Calculated properties

Crystal  Space group  Case  Method  Result
monoclinic LiInP<sub>2</sub>Se<sub>6</sub>  C2, No. 5  -  HSE06 hybrid DFT  calculated minimum direct band gap 2.22 eV
AgBiOSe  P4/nmm  -  HSE06+D3  calculated minimum direct band gap 1.55 eV; density 9.51 g/cm3; energy relative to the most stable decomposition products -9 meV atom⁻¹
orthorhombic LiBeH<sub>3</sub>  Pnma, No. 62  -  r2SCAN meta-GGA  calculated minimum direct band gap 2.88 eV
β-ZrNBr  -  -  HSE06 hybrid DFT  calculated minimum direct band gap 3.06 eV
monoclinic MgBe<sub>2</sub>Se<sub>3</sub>  Cc, No. 9  -  HSE06 hybrid DFT  calculated minimum direct band gap 4.40 eV
rhombohedral LiCu<sub>3</sub>S<sub>2</sub>  R3m, No. 160  no spin  r2SCAN+rVV10  calculated minimum direct band gap 0.12 eV
9R perovskite BaSiO<sub>3</sub>  -  -  HSE06 hybrid DFT  calculated minimum direct band gap 5.59 eV
tetragonal NaSn<sub>2</sub>BS<sub>6</sub>  I-42d, No. 122  -  HSE06 hybrid DFT  calculated minimum direct band gap 3.04 eV